Computed values

r2SCAN on HSE06 geometries predicts that $\mathrm{Cr_{C}}$ in cubic diamond (carbon) (charge -1, spin 1/2, about D2d symmetry, nucleus: C with 4 C at 1.52 to 1.54 Å, 5.05 Å from the atom with the most spin, mean of 4 alike) has a Voronoi atomic spin population ρ of 0.001 electrons. r2SCAN meta-GGA predicts that V_O in a-In-Sb-O (In:Sb = 5:1) (remark: a learned potential made the glass; not checked against measurements; the RPA puts such levels lower in energy; some of its traps are shallow in r2SCAN, and may ionise in a larger cell; leaves out sites that trap nothing; at some sites another trap is over 1 eV lower) has a site-to-site standard deviation of the +2/0 thermodynamic transition level of 0.33 eV, a site-to-site variation (standard deviation) of the +2/0 level, after any energetically favorable hop at each charge of 0.32 eV and a σ$_{sites}$ of the +2/0 transition level, both charges at a single site of 0.22 eV. r2SCAN meta-GGA predicts that an O atom (bonded to 1 In, 1 Ga and 2 Zn; 3.12 Å from the defect) at two interstitial H from a split H2 (charge 0; as one H on metal and a hydroxyl; the metals nearest to either H are Zn at 1.6 Å, Ga at 2.4 Å, Zn at 2.5 Å, Ga at 2.6 Å and Zn at 2.7 Å) in amorphous InGaZnO4 of low density (5.53 g/cm³) (remark: such values missed their lab check; a learned potential made the glass) has a ¹⁷O quadrupolar coupling constant C_Q of -4.50 MHz and a η (EFG) of 0.50. HSE06 + one-dimensional multiphonon theory predicts that $\mathrm{N_{O}}$–$\mathrm{V_{O}}$ in m-hafnium dioxide (O sites with 4 Hf ligands, mean bond length 2.20 Å, and 3 Hf ligands, mean bond length 2.08 Å, net spin moment 0 μB when the charge is +1 and 1 μB when it is 0) (remark: other routes probably dominate; such values missed their lab check badly, and real capture can be far faster) has a direct multiphonon electron capture cross-section at 300 K, charge state +1 of 1.1e-15 cm², a direct multiphonon electron capture cross-section at 150 K, charge state +1 of 1.3e-15 cm², a direct multiphonon electron capture cross-section at 450 K, charge state +1 of 1e-15 cm², an electron trapping coefficient at 300 K via direct multiphonon emission, trap charge state +1 prior to capture of 1e-08 cm³/s and an E$_a$ of the electron capture cross section around 300 K, defect initially in charge state +1 of 0.00 eV. HSE06-D3(BJ)//r2SCAN+rVV10 gives the ligand transfer F* + TiCl4 → Cl* + TiFCl3, which hands Cl to a top Al atom (originally bonded to 5 F; already with 1 Cl in place of as many F) on alpha-AlF$_3$ (01$\bar{1}$2), 5-fold coordinated site (in-plane supercell area: 1.92 nm2) (remark: not checked against measurements) a pre-reaction adsorption energy, negative for a bound state of -1.53 eV. rev-vdW-DF2 predicts that CH$_2$OH adsorbed on Ru(10$\bar{1}$5) with a precoverage of 8.9 CO nm⁻² (periodic surface cell of 1.35 square nanometres) (remark: this method missed its lab check on clean surfaces; the search may have missed a lower arrangement of the layer) has a formation energy taking CH$_4$(g), H$_2$O(g) and H$_2$(g) as reference states of 0.76 eV and a shift in adsorption energy vs. the clean surface (positive if weaker) of 0.41 eV. PBEsol ΔSCF on HSE06+D3(BJ) geometries gives an O atom (bonded to 2 Hf at 1.93 to 1.96 Å with an angle of 139°; 3.7 Å from the defect's centre; 6.6 Å into the amorphous HfO2 from the other interface) at an O vacancy (charge 0; 6.2 Å into the amorphous HfO2 from the interface) in a stack of amorphous HfO2 on monolayer WS2 (remark: atoms' shifts narrowly missed their lab check; one small model of the interface) an O 1s binding energy shift with respect to the same atom without the defect of -0.08 eV, an initial-state contribution to the O 1s core-level shift relative to the same atom without the defect of -0.07 eV and a contribution of final-state screening to the oxygen 1s XPS shift compared with the same atom without the defect of -0.01 eV. HISS predicts that near-interfacial V_O defect with one Cl atom added, a-Al$_2$O$_3$ on a-SiO$_2$ (1.2 Å from interface 1 on the amorphous Al$_2$O$_3$ side) (remark: one site in one model; a nearby site is lower; a lower state of another sort isn't counted; includes a wider rearrangement of the stack; a lower structure may be missing; not checked against measurements) has a passivation energy with respect to molecular Cl$_2$ for E$_F$ at midgap of amorphous Al$_2$O$_3$ (exothermic < 0) of -1.96 eV and a passivation reaction energy with HCl as source and 1/2 H$_2$ as by-product, E$_F$ at mid-gap of amorphous Al$_2$O$_3$ (negative if exothermic) of -0.94 eV. r2SCAN meta-GGA gives the V_Ti–Br complex in hexagonal pentatitanium trisilicide (P6$_3$/mcm) (energetically preferred Ti site, 5 Ti and 3 Si in the coordination shell of Br) a nearest Br–Ti separation of 2.47 Å, a nearest Br–Si separation of 3.08 Å and a Br offset from the closest perfect-lattice Ti position (a vacancy) of 1.92 Å. harmonic transition-state theory on RPBE//rev-vdW-DF2 predicts that N(CH$_3$)$_2$ transfer from adsorbed AlH(N(CH$_3$)$_2$) to the Al-terminated NiAl(100) surface (leaving adsorbed AlH) has a log10 of the forward rate constant in s⁻¹ at 200 °C of 6.7, a log10 of the forward rate constant in s⁻¹ at 300 °C of 7.9, a log10 of the forward rate constant in s⁻¹ at 400 °C of 8.8 and a common logarithm of the rate constant of the back reaction in s⁻¹ per site, at 300 °C and unit coverages of 2.8. LDA on r2SCAN+rVV10 geometries gives an unsupported 6-cation-layer Hf$_{0.5}$Zr$_{0.5}$O$_2$ (001) slab cleaved from the monoclinic P21/c phase (Hf and Zr in alternate planes, 2×1 cell, bare, doped with 1 Ti for Hf per 53 Å² cell, dopants in the second cation layer at the face with the lower vacuum level before doping) (remark: the same calculation in r2SCAN+rVV10 missed its lab check) a segregation energy relative to the slab center (negative = favorable) of -0.083 eV per Ti. LAK on r2SCAN geometries gives an O atom (bonded to 3 In and 1 Zn; 3.07 Å from the defect) at interstitial H (charge -1; as a hydroxyl; nearest metals In at 2.5 Å, In at 2.5 Å, Zn at 2.9 Å, In at 2.9 Å and Zn at 3.0 Å) in amorphous In-Ga-Zn oxide (In:Ga:Zn = 2:1:3) (remark: such values missed their lab check; a learned potential made the glass; metals trap two of the electrons, and in HSE06 such forms are almost never as stable as charge +1; includes a lasting rearrangement of the glass) a ¹⁷O quadrupolar coupling constant C_Q of 3.32 MHz. r2SCAN+rVV10 predicts that the band of the skeletal bend at C bonded to Mo and O (mixed with the skeletal bend at Mo bonded to five C and O; torsion of OH bonded to Si; the 4th highest in wavenumber of 4 such; one mode per cell) at the reacting site after the step Mo(CO)6 → Mo(CO)5* + CO on OH-terminated α-cristobalite SiO$_2$(101) with 4.9 single Si-OH groups per nm² (slab model with a cell area of 1.6 nm²) (remark: the product may have lower forms; less sure, as it couples to atoms that were held) has a share of the assigned vibration in the band of 56 %. transition-state theory with Eckart tunneling on ωB97M-V//ωB97X-D3(BJ) gives the silyl-transfer reaction NbCl$_5$ + Si$_2$Cl$_6$ → Nb(SiCl$_3$)Cl$_4$ + SiCl$_4$ in the gas phase (remark: not checked against measurements) a common logarithm of the limiting high-pressure reaction probability per collision at 100 °C of -29.9, a common logarithm of the limiting high-pressure reaction probability per collision at 200 °C of -24.9, a common logarithm of the limiting high-pressure reaction probability per collision at 300 °C of -21.6 and a common logarithm of the limiting high-pressure reaction probability per collision at 400 °C of -19.3. r2SCAN on HSE06 geometries predicts that Ca on Ga's site next to Ti on Ga's site in beta-Ga2O3 (C2/m) (charge +1, spin 1/2, on the Ga site with 6 O at a mean 2.00 Å and the Ga site with 6 O at a mean 2.00 Å, about C1 symmetry, nucleus: Ti with 6 O at 1.81 to 2.11 Å, part of the defect, 5.12 Å from the atom with the most spin) (remark: transition-metal guests' couplings missed their lab check; in a test radical the isotropic part was over 25% off the all-electron value) has a ⁴⁷Ti Fermi contact term a$_{iso}$ of 0.04 MHz and an axial component of the ⁴⁷Ti hyperfine tensor, (A∥ − a$_{iso}$)/2 of -0.02 MHz. HSE06 on r2SCAN geometries gives an O atom (bonded to 4 Zn; 2.69 Å from the defect) at interstitial H (charge -1; as a hydroxyl; nearest metals Zn at 2.4 Å, Zn at 2.6 Å, Zn at 2.7 Å, Zn at 2.7 Å and Zn at 2.7 Å) in amorphous Ga-Zn oxide (Ga:Zn = 1:5) (remark: such values missed their lab check; a learned potential made the glass; metals trap two of the electrons, and in HSE06 such forms are almost never as stable as charge +1; includes a lasting rearrangement of the glass) a ¹⁷O quadrupolar coupling constant C_Q of 3.50 MHz. PBEsol ΔSCF on r2SCAN geometries predicts that Zr on Al's site next to interstitial N in wurtzite AlN (P63mc) (charge 0, atom: Zr with 6 N at 2.05 to 2.83 Å, part of the defect) (remark: such values missed their lab check, which had only other elements) has a Zr 3d core-level shift with respect to Zr_Al in the +1 charge state of -1.12 eV. rev-vdW-DF2 predicts that the SiH$_3$ adsorbate on the NiSi(111) slab with mixed Ni–Si termination and a pre-existing adlayer of 2.6 PF$_3$ units per nm² (periodic surface cell of 1.16 square nanometres) has a Bader net charge Q$_{ads}$ of 0.09 e, an adsorption-induced work function change of -0.04 eV and a harmonic ν$_{max}$ of the adsorbate of 2167 1/cm. DFT (PBEsol) gives rhodium replacing silver at the pure edge (1/2)⟨110⟩ dislocation in cubic metallic silver (Fm$\bar{3}$m) (b = 1/2⟨110⟩, line direction ⟨112⟩, slip plane (111), defect spacing of 9.9 Å along the line) (remark: the same calculation in r2SCAN missed its lab check) a dislocation binding energy E$_b$ (E$_b$ > 0 means attraction) of 0.06 eV. RPBE//r2SCAN+rVV10 predicts that the reaction GaCl3(g) + NH2* → NH(GaCl2)* + HCl(g) (exchange with a surface group; the two bonds swap partners) at a surface In atom on H-terminated InN(0001) apart from the reaction site (θ_H = 0.75 ML, neighbouring In site occupied by H, cell area 1.30 nm²) (remark: not checked against measurements; the surface rearranged as it relaxed) has an adsorption energy prior to reaction, negative for binding of -1.27 eV. PBEsol on HSE06 geometries gives a Si vacancy (charge 0; 4.6 Å into the Si from the interface; nearest its centre are Si at 0.6 Å, Si at 2.0 Å and Si at 2.3 Å) in a stack of HfO$_2$ film on the Si(001) substrate (remark: atoms' shifts narrowly missed their lab check; one small model of the interface; atoms move off their sites; the defect has rebonded away from its first site) a change in Si 2p binding energy on introducing the defect (initial-state model, single atom, higher in value of 2 kinds of site 3.5 Å from the defect centre) of 0.43 eV, a defect-induced Si 2p BE shift without final-state effects (mean of 3 atoms 3.7 Å from the defect center) of -0.04 eV, a defect-induced Si 2p BE shift without final-state effects (mean of 2 atoms 3.8 Å from the defect center, lower signed value of the 2 site types there) of -0.08 eV, a change in Si 2p binding energy on introducing the defect (initial-state model, single atom, higher in value of 2 kinds of site 3.8 Å from the defect centre) of 0.61 eV, a defect-induced Si 2p core-level binding-energy shift without final-state effects, for an individual atom 3.9 Å from the defect centre of 0.04 eV and an initial-state Si 2p BE shift due to the defect for the atom with the 3rd highest of 3 distinct values 4.0 Å from its center of -0.17 eV. r2SCAN with HSE06 band edges gives a Bi substitutional on Al in Al7 Ga1 N8 (Cm) (atomically ordered alloy, substitution at the 4b Wyckoff site, 4 neighbouring N atoms, average site–N distance 1.89 Å) a 0–0 transition energy for electron capture starting from charge state +1 of 2.64 eV, a reorganization energy for electron capture by the q = +1 defect of 0.63 eV, a ⟨ħω⟩ (e⁻ capture, initial q = +1) of 83 meV, a lower-bound estimate of the Huang–Rhys parameter S for electron trapping in charge state +1 of 7.6, a classical barrier height E$_b$ for radiationless electron capture at defect charge +1 of 1.62 eV and a PL FWHM (300 K, electron capture, initial charge +1) of 0.56 eV. HSE06 on r2SCAN+rVV10 geometries predicts that Sc,V-codoped polar orthorhombic HfO$_2$ (Pca2₁) with 9.38% Sc and 9.38% V on the cation sites (cell relaxed to zero stress, single Hf$_{26}$Sc$_3$V$_3$O$_{64}$ SQS, all units switched together through Pbcm, oxygen penetrating the cation planes) (remark: not checked against measurements) has a ΔE$_{sw}$ (switching barrier) of 161.6 meV per formula unit. r2SCAN+rVV10 predicts that the reaction O-H* + Ta(NMe2)5 → O-Ta(NMe2)4* + HNMe2 (first ligand exchange) on dimerized silicon (100)-(2×1) whose dimers each carry one hydrogen atom and one OH group, the latter always on the same side of the row (computational cell spanning 1.18 nm^2) (remark: not checked against measurements) has an adsorption energy prior to reaction (negative values indicate binding) of -0.99 eV, a reaction energy with reactants and products at infinite separation of -1.35 eV, a final-state energy with the by-product desorbed, referenced to the isolated reactants (best site found) of -1.67 eV, an energy of the adsorbed products relative to the separated reactants, prior to desorption of -2.39 eV and a desorption energy of the gas-phase product of 1.04 eV. r2SCAN meta-GGA gives S on the Al site at the coincidence interface between RuAl(110) and O-terminated α-quartz SiO$_2$(0001) (substitutional at the Al site under greatest compression, 1.26 nm² per solute, 10:6 supercell matching, rotation 0°, in-plane strain in SiO$_2$ of 1.1% and -1%) (remark: not checked against measurements; an idealized interface, with no sites tried inside the SiO2; the partner has distorted; may not be fully relaxed; the host has moments that may be an artifact; the interface was relaxed in a higher electronic state) an energy change on moving the solute from a substitutional site in bulk RuAl to the segregation site of -0.76 eV. ωB97M-V/SMD//B3LYP-D4 gives oxidation of Si(SiH$_3$)(OH)$_2$-H at its Si-H bond by H$_2$O$_2$ with added HCl in aqueous solution (cluster model of Si) (stepwise oxidation mechanism, with 3 additional explicit waters, etchant as a preformed complex at 1 M) (remark: this method missed its lab check; the change with temperature is unreliable) an overall free-energy barrier ΔG‡ (80 °C, largest climb from the reactants or any earlier minimum) of 118.3 kJ/mol and a log10 of the per-bond transition state theory rate in s⁻¹ at 80 °C with 1 M preformed etchant complex of -4.6. r2SCAN ΔSCF predicts that an O atom (neighbours In at 2.04 Å (which has 5 O), In at 2.10 Å (5 O), In at 2.20 Å (5 O); 2.56 Å from the defect) at an O vacancy holding one H (charge +1; as H on metal; the missing O was bonded to 3 In and 1 Zn; nearest metals In at 2.3 Å, In at 2.4 Å, In at 2.4 Å, Zn at 2.7 Å and In at 2.9 Å) in amorphous In-Zn oxide (In:Zn = 2:1) (remark: not checked against measurements; a learned potential made the glass; the structure isn't a minimum in HSE06; includes a lasting rearrangement of the glass; without the cell's charged background, about 0.2 eV higher per unit of positive charge) has a core-electron binding energy shift ΔCEBE of O 1s from the O mean in the defect-free film of -0.33 eV. PBEsol on rescaled r2SCAN geometries predicts that $\mathrm{B_{i}}$ in cubic hafnium(IV) carbide (Fm$\bar{3}$m) (in 1 bar B$_2$H$_6$ + 1 bar H$_2$, provided no compound precipitates) (remark: not checked against measurements) has a common logarithm of the equilibrium B-to-host atom ratio in solid solution at 100 °C of -30.0, a common logarithm of the equilibrium B-to-host atom ratio in solid solution at 400 °C of -14.2 and a common logarithm of the equilibrium B-to-host atom ratio in solid solution at 800 °C of -6.7. r2SCAN-D4/SMD//B3LYP-D4 predicts that the aqueous cleavage of the Si-O bond of SiF-O at a bridgehead of the cage Si(OSiH2O)3SiH (a cluster model of SiO2) by HF with H3O⁺ (microsolvated by 3 additional H2O, c(preassociated etchant) = 1 mol/L, associative path) (remark: this method missed its lab check; the change with temperature is unreliable) has a log10 of the per-bond transition state theory rate in s⁻¹ at 80 °C with 1 M preformed etchant complex of 1.2. DFT (PBEsol) gives an adsorbed indium cluster of 6 atoms on single-layer MoTe$_2$ (most stable configuration found, no reaction with the surface) (remark: the same calculation in r2SCAN+rVV10 missed its lab check; the program warned about an electronic state) an adatom detachment energy (one atom, final state an isolated adatom) of 1.07 eV. G0W0@ωB97X-D3(BJ)//ωB97X-D3(BJ) predicts that gaseous Ir(acac)(cod) (name: (acetylacetonato)(1,5-cyclooctadiene)iridium) (remark: not checked against measurements) has a vertical ionization energy from occupied level 7 (counted from the HOMO, degenerate levels as one) of 9.6 eV, a vertical ionization energy from occupied level 8 (counted from the HOMO, degenerate levels as one) of 10.6 eV, a vertical ionization energy from occupied level 9 (counted from the HOMO, degenerate levels as one) of 11.1 eV, a vertical ionization energy from occupied level 10 (counted from the HOMO, degenerate levels as one) of 11.4 eV, a vertical ionization energy from occupied level 11 (counted from the HOMO, degenerate levels as one) of 12.2 eV and a vertical ionization energy from occupied level 12 (counted from the HOMO, degenerate levels as one) of 12.2 eV. r2SCAN+rVV10//rev-vdW-DF2 predicts that CH$_2$C(O)CHCC on the mixed aluminum/ruthenium-terminated RuAl (110) surface (remark: the same calculation in rev-vdW-DF2 missed its lab check; the slab's lower magnetic state isn't used) has a formation energy taking CH$_4$(g), H$_2$O(g) and H$_2$(g) as reference states of 5.72 eV.